{"compound": "monoclinic SnLi2S3", "space_group": "C2/c, #15", "method": "r²SCAN+rVV10", "energy of formation [eV/atom]": -1.07}
{"compound": "orthorhombic PdLi2Br4", "space_group": "Cmce, #64", "method": "r²SCAN+rVV10", "energy of formation [eV/atom]": -1.15}
{"compound": "Sc8Te", "space_group": "P-62m", "method": "r²SCAN+rVV10", "energy of formation [eV/atom]": -0.31}
{"compound": "orthorhombic Ga7Cu5La", "space_group": "Imm2, #44", "method": "DFT (r2SCAN)", "energy of formation [eV/atom]": -0.27}
{"compound": "orthorhombic Mg2BaO3", "space_group": "Cmc2_1, #36", "method": "DFT (r2SCAN)", "energy of formation [eV/atom]": -2.81}
{"compound": "hexagonal Co6Ca4Ba2I3", "space_group": "P-6m2, #187", "method": "DFT (r2SCAN)", "energy of formation [eV/atom]": -0.47}
{"compound": "orthorhombic MoP2", "space_group": "Cmc2_1, #36", "method": "DFT (r2SCAN)", "energy of formation [eV/atom]": -0.56}
{"compound": "orthorhombic VPtTe5", "space_group": "Cmcm, #63", "system": "without spin polarization", "method": "r²SCAN+rVV10", "energy of formation [eV/atom]": -0.31}
{"compound": "Ti8Nb2CrSb5", "space_group": "I422", "method": "DFT (r2SCAN)", "energy of formation [eV/atom]": -0.45}
{"compound": "cubic Bi4Au3La3", "space_group": "I-43d, #220", "method": "DFT (r2SCAN)", "energy of formation [eV/atom]": -0.94}
{"compound": "Dy6IrO12", "space_group": "R-3", "method": "r²SCAN+rVV10", "energy of formation [eV/atom]": -3.34}
{"compound": "monoclinic Ga2CuAgTe2Se2", "space_group": "C2, #5", "method": "r²SCAN+rVV10", "energy of formation [eV/atom]": -0.40}
{"compound": "La3Ga4Ge4", "space_group": "P2/m", "method": "r²SCAN+rVV10", "energy of formation [eV/atom]": -0.71}
{"compound": "Ni2BiTe", "space_group": "P-6m2", "method": "DFT (PBEsol)", "energy of formation [eV/atom]": -0.15}
{"compound": "rhombohedral Nb4LiS8", "space_group": "R3m, #160", "method": "DFT (r2SCAN)", "energy of formation [eV/atom]": -1.28}
{"compound": "rhombohedral Ti5C4O", "space_group": "R-3m, #166", "method": "DFT (r2SCAN)", "energy of formation [eV/atom]": -1.37}
{"compound": "orthorhombic GaNi5Fe2", "space_group": "Cmmm, #65", "method": "DFT (r2SCAN)", "energy of formation [eV/atom]": -0.15}
{"compound": "orthorhombic Al2CS", "space_group": "Pna2_1, #33", "method": "DFT (r2SCAN)", "energy of formation [eV/atom]": -0.73}
{"compound": "defect chalcopyrite ZnGa2S4", "space_group": "I-4", "method": "DFT (r2SCAN)", "energy of formation [eV/atom]": -0.89}
{"compound": "rhombohedral AuTlO2", "space_group": "R-3m, #166", "method": "DFT (PBEsol)", "energy of formation [eV/atom]": -0.42}
{"compound": "monoclinic Ni5Te4O12Cl2", "space_group": "C2/c, #15", "method": "r²SCAN+U+rVV10", "energy of formation [eV/atom]": -1.18}
{"compound": "monoclinic La12Sb3AsO28", "space_group": "C2/m, #12", "method": "r²SCANh", "energy of formation [eV/atom]": -3.15}
{"compound": "tetragonal Nb4TaSr2O9", "space_group": "P4/mmm, #123", "method": "DFT (r2SCAN)", "energy of formation [eV/atom]": -2.82}
{"compound": "trigonal ZnAuLaAs2", "space_group": "P3m1, #156", "method": "DFT (r2SCAN)", "energy of formation [eV/atom]": -0.81}
{"compound": "TbSeBr", "space_group": "Pmmn", "method": "r²SCAN+rVV10", "energy of formation [eV/atom]": -2.17}
{"compound": "orthorhombic CsAsTeO6", "space_group": "Imma, #74", "method": "hybrid DFT (HSE06)", "energy of formation [eV/atom]": -1.22}
{"compound": "ReAl6", "space_group": "Cmcm", "method": "DFT (r2SCAN)", "energy of formation [eV/atom]": -0.21}
{"compound": "tetragonal Al2Pd2La", "space_group": "P4/nmm, #129", "method": "r²SCAN+rVV10", "energy of formation [eV/atom]": -0.87}
{"compound": "Cd2Zn2TeSe3", "space_group": "C2", "method": "HSE06+D3", "energy of formation [eV/atom]": -0.68}
{"compound": "cubic ordered Ge0.125Si0.875", "space_group": "P-43m, #215", "method": "hybrid DFT (HSE06)", "energy of formation [eV/atom]": 0.01}
{"compound": "BePt7(SO4)8", "space_group": "P-1", "method": "hybrid DFT (HSE06)", "energy of formation [eV/atom]": -1.05}
{"compound": "V54O", "space_group": "P-4m2", "system": "no spin", "method": "DFT (r2SCAN)", "energy of formation [eV/atom]": -0.06}